formula & symmetry & case & theory & remark & result \\
\hline
LaBi$_{3}$S$_{8}$ & Cm, No. 8 & - & DFT-HSE06 & - & computed E$_{g}$ (direct) 1.91 eV \\
InGaAs$_{2}$ & Pmn2$_{1}$, No. 31 & (122) surface & r²SCAN+rVV10 & - & surface energy σ 0.75 J m⁻² \\
NiPtO$_{3}$ & P2$_{1}$/c, No. 14 & - & r²SCAN+U & - & compression modulus 210 GPa \\
Mn$_{4}$NiSb$_{4}$ & P6$_{3}$/mmc, No. 194 & - & DFT-r2SCAN & - & weighted surface energy γ̄ (Wulff shape) 0.67 J m⁻²; percentage of total facet area from the dominant form in the equilibrium morphology 56 %; Wulff shape flatness 1.31; elongation of the Wulff shape 1; particle sphericity from the Wulff construction 0.93; energy of formation of a 5 nm nanocrystal -0.084 eV atom⁻¹ \\
Ca8HgGe15O40 & Cm & - & HSEsol & - & computed VBM–CBM gap 2.91 eV \\
SrCu7Mn4GaGe3Se16 & P1 & - & DFT-HSE06 & - & computed E$_{g}$ (direct) 1.27 eV; theoretical density 5.04 g cm⁻³; decomposition energy ΔE$_{d}$ (compound minus competing phases) 48 meV per atom \\
HgCu$_{15}$NdSr$_{39}$O$_{64}$ & P1 & - & r²SCAN+U & 4f levels left out & computed VBM–CBM gap 0.28 eV \\
Ta$_{2}$O$_{5}$ (tantala) & I4/mmm, No. 139 & - & DFT-r2SCAN & - & compression modulus 189 GPa \\
Ba$_{7}$B$_{30}$ & P4/mmm, No. 123 & face: (1 1 5) & r²SCAN+rVV10 & - & weighted surface energy γ̄ (Wulff shape) 0.81 J m⁻²; percentage of total facet area from the dominant form in the equilibrium morphology 72 %; Wulff shape flatness 4.89; elongation of the Wulff shape 1; particle sphericity from the Wulff construction 0.62; energy of formation of a 5 nm nanocrystal -0.324 eV atom⁻¹ \\
Zr$_{5}$Te$_{4}$ & I4/m, No. 87 & - & DFT-r2SCAN & - & theoretical density 7.01 g cm⁻³; decomposition energy ΔE$_{d}$ (compound minus competing phases) -21 meV per atom; E$_{coh}$ per atom 5.13 eV atom⁻¹; N(E$_{F}$) 0.62 per eV per atom \\
Ta3Ni4Pt2 & I4/mmm & - & DFT-r2SCAN & - & theoretical density 15.27 g cm⁻³; E$_{coh}$ per atom 6.44 eV atom⁻¹; N(E$_{F}$) 0.378 per eV per atom \\
Ti$_{3}$N$_{4}$H & Cm, No. 8 & - & DFT-r2SCAN & - & ΔE$_{f}$ -1.48 eV atom⁻¹ \\
Ba3MgNb32O56 & Pm & - & DFT-r2SCAN & - & average volume per atom 12.5 Å³ per atom \\
CdIn$_{2}$SiP$_{4}$ & I-4, No. 82 & - & DFT-HSE06 & - & net magnetic moment μ 0.00 μB/atom \\
W$_{3}$Ge & P4/nmm, No. 129 & - & DFT-r2SCAN & - & average volume per atom 15.5 Å³ per atom \\
KHf$_{2}$Sb$_{2}$O & P4/mbm, No. 127 & - & DFT-r2SCAN & - & surface energy γ of the lowest-energy face in its most stable termination 0.16 J m⁻²; electron work function for the energetically most favorable surface orientation and termination 1.38 eV \\